| Formula | Space group | Theory | Result |
|---|---|---|---|
| In4Te3S | P63mc | r2SCAN+rVV10 with the gap of HSE06, with independent particles | n<sub>max</sub> at 1550 nm 3.54 |
| rhombohedral TiMoC<sub>2</sub> | R-3m | r2SCAN meta-GGA | TDDFT absorption depth at 30.4 nm 8.7 nm; TDDFT absorption depth at 58.4 nm 5.4 nm; 30.4 nm reflectivity calculated with time-dependent DFT 1.88 %; 58.4 nm reflectivity calculated with time-dependent DFT 30.2 % |